First-principles data

DFT (r2SCAN) run on Cu2CdTiS4 in I-42m finished: direction-averaged hole mass mh (harmonic mean) = 1.124 m0
r²SCAN+D4 run on Zn2CdTeO6 in #146 (remark: doubtful) finished: direction-averaged hole mass mh (harmonic mean) = 1.942 m0
DFT-PBEsol run on RbKO2 in #15 (remark: doubtful) finished: direction-averaged hole mass mh (harmonic mean) = 4.306 m0
rVV10 run on NbOBr2I in #12 finished: direction-averaged hole mass mh (harmonic mean) = 1.466 m0
r²SCAN+SOC run on Pb2Sn2CdTe5 in #156 finished: direction-averaged hole mass mh (harmonic mean) = 0.460 m0
r²SCAN+rVV10 run on Ca2LaNbO6 in #146 finished: direction-averaged hole mass mh (harmonic mean) = 2.902 m0
r²SCAN+D3(BJ)-ATM run on K3TlF4 in Pm-3m finished: direction-averaged hole mass mh (harmonic mean) = 0.567 m0, highest Γ-point phonon frequency of the simulation cell = 188.8 cm-1
DFT (LDA) run on HgZn4S2Se3 in #160 finished: direction-averaged hole mass mh (harmonic mean) = 0.193 m0